Computed values

Calculations on Bi$_{3}$OSe$_{3}$ [P6$_{3}$/m, no. 176] with r2SCAN+rVV10 yield a net magnetic moment of 0.0 μB/atom.

Calculations on Pb$_{2}$Mn$_{2}$CrO$_{9}$ [P$\bar{1}$, no. 2] with r2SCAN+U (remark: the magnetic order is undecided) yield a net magnetic moment of 0.4 μB/atom.

Calculations on RbAlF4 [Pmmn] with DFT (r2SCAN) yield a net magnetic moment of 0.0 μB/atom.

Calculations on LiAsO3 [C2/c] with hybrid DFT (HSE06) yield a net magnetic moment of 0.0 μB/atom.

Calculations on K2Ni3F8 [C2/m] with r2SCAN+U (remark: the magnetic order is undecided) yield a net magnetic moment of 0.5 μB/atom.

With HSEsol, we obtain for dithallium selenide (Tl$_{2}$Se) [P$\bar{3}$m1, no. 164] a net magnetic moment of 0.0 μB/atom.

Calculations on pseudowollastonite-type strontium metagermanate with hybrid DFT (HSE06) yield a net magnetic moment of 0.0 μB/atom.

Calculations on YbPtP [P$\bar{6}$m2, no. 187] with DFT (r2SCAN) yield a net magnetic moment of 0.0 μB/atom.

With DFT (r2SCAN), we obtain for Ca$_{4}$RhIn [F$\bar{4}$3m, no. 216] a net magnetic moment of 0.0 μB/atom.

With DFT (r2SCAN), we obtain for ZnMoN$_{2}$ [P6$_{3}$/mmc, no. 194] a net magnetic moment of 0.0 μB/atom.

With DFT (r2SCAN), we obtain for Sr(N3)2 [Fddd] a net magnetic moment of 0.0 μB/atom.

Calculations on SiTeS [P$\bar{1}$, no. 2] with hybrid DFT (HSE06) yield a net magnetic moment of 0.0 μB/atom.

With DFT (r2SCAN), we obtain for GdIrIn [P$\bar{6}$2m, no. 189] (remark: the magnetic order is undecided) a net magnetic moment of 0.0 μB/atom.

Calculations on CaGeTe2 [P4/mmm] with DFT (r2SCAN) yield a net magnetic moment of 0.0 μB/atom.

With r2SCAN+rVV10, we obtain for Nb$_{5}$Mo [P4/mmm, no. 123] a net magnetic moment of 0.0 μB/atom.

With DFT (r2SCAN), we obtain for Y2NiP2 [P63/mmc] a net magnetic moment of 0.0 μB/atom.

Calculations on Hf$_{2}$TaMn$_{3}$ [P6$_{3}$/mmc, no. 194] with DFT-PBEsol yield a net magnetic moment of 0.0 μB/atom.

Calculations on AgHg$_{2}$BS$_{4}$ [I$\bar{4}$, no. 82] with DFT (r2SCAN) yield a net magnetic moment of 0.0 μB/atom.

Calculations on Mg$_{6}$FeO$_{8}$ [Fm$\bar{3}$m, no. 225] with r2SCAN+U yield a net magnetic moment of 0.0 μB/atom.

Calculations on Ti$_{3}$SnO [Pm$\bar{3}$m, no. 221] with r2SCAN+rVV10 yield a net magnetic moment of 0.7 μB/atom.

Calculations on scheelite-type SrMoO4 [I41/a] with hybrid DFT (HSE06) yield a net magnetic moment of 0.0 μB/atom.

With DFT (r2SCAN), we obtain for NiAs-type BaO [P63/mmc] a net magnetic moment of 0.0 μB/atom.

With DFT (r2SCAN), we obtain for LiNbN$_{2}$ [Pnma, no. 62] a net magnetic moment of 0.0 μB/atom.

With DFT-PBEsol, we obtain for GeMoO$_{4}$ [C2/m, no. 12] a net magnetic moment of 0.0 μB/atom.

Calculations on Sc$_{3}$GaO [Pm$\bar{3}$m, no. 221] with DFT (r2SCAN) yield a net magnetic moment of 0.0 μB/atom.

With DFT (r2SCAN), we obtain for Mn$_{3}$Zn$_{11}$ [Immm, no. 71] (remark: the magnetic order is undecided) a net magnetic moment of 0.0 μB/atom.

Calculations on ScCuIn$_{2}$ [I4/mmm, no. 139] with DFT (r2SCAN) yield a net magnetic moment of 0.0 μB/atom.

With DFT (r2SCAN), we obtain for Cd$_{2}$Sn$_{2}$SbP$_{3}$ [C2, no. 5] a net magnetic moment of 0.0 μB/atom.

With r2SCANh, we obtain for orthorhombic bismuth tungsten oxide [Pca2$_{1}$, no. 29] a net magnetic moment of 0.0 μB/atom.

With DFT (r2SCAN), we obtain for Mg$_{2}$ZnO$_{3}$ [Immm, no. 71] a net magnetic moment of 0.0 μB/atom.

Calculations on LiSrN [P4$_{2}$/mmc, no. 131] with B3LYP yield a net magnetic moment of 0.0 μB/atom.

Calculations on Zr$_{3}$GaN [Cmcm, no. 63] with DFT (r2SCAN) yield a net magnetic moment of 0.0 μB/atom.